Simulation summary

At the HISS level, an F-containing O vacancy near the interface of Al<sub>2</sub>O<sub>3</sub> on an In-terminated InAs(001) surface (0.4 Å into the amorphous Al2O3 from interface 1, the upper cation-terminated (001) face of InAs against Al2O3) (remark: one site in one model; shallow levels aren't counted; includes a wider rearrangement of the stack) shows a stable charge from the valence band maximum to the conduction band minimum of InAs of 1 e.